At the HSE06+D3(BJ) level, ZrHf<sub>3</sub>S<sub>8</sub> (Pm) shows a computed electronic band gap of 1.4 eV.